First-principles data

compound	space group	case	method	result
trigonal Mg₂Cd₄S₃Se₃	P3m1, trigonal	(0001) biaxial strain, ε = +2%	DFT (r2SCAN)	lowest Γ-point phonon frequency excluding acoustic modes (imaginary reported as negative) 25.77 cm-1; average high-frequency dielectric constant 5.198; directionally averaged long-wavelength refractive index 2.280
tetragonal ScIn₂Al	P4/mmm, tetragonal	keeping the YIn₂Al lattice	optB88-vdW	lowest Γ-point phonon frequency excluding acoustic modes (imaginary reported as negative) 57.01 cm-1
orthorhombic ordered BaSe₀.₂₅Te₀.₇₅	Pmmm, orthorhombic	at 6 gigapascals	r2SCAN+D4	lowest Γ-point phonon frequency excluding acoustic modes (imaginary reported as negative) 37.65 cm-1; average high-frequency dielectric constant 5.771; directionally averaged long-wavelength refractive index 2.402
tetragonal CsRbHgO₂	I4mm, tetragonal	-	DFT (r2SCAN)	lowest Γ-point phonon frequency excluding acoustic modes (imaginary reported as negative) 52.48 cm-1; lattice thermal conductivity at 300 K, averaged over x, y and z 1.035 W/(m K); lattice thermal conductivity perpendicular to the c axis at 300 K 0.920 W/(m K); κph ∥ c at 300 K 1.265 W/(m K); directionally averaged lattice thermal conductivity at 300 K without isotope scattering 1.037 W/(m K)